Simulation summary

Calculations on the point defect As_Al in wurtzite AlN (charge -3, spin 1/2, about C1 symmetry, nucleus: Al with 4 N at 1.81 to 1.90 Å, 3.22 Å from the atom with the most spin) with PBEsol on HSE06 geometries (remark: this charge is never the stable one) yield a ²⁷Al nuclear quadrupole coupling constant (NQCC) of -4.79 MHz and an integrated spin magnetization in the atom's Voronoi volume of 0.008 electrons.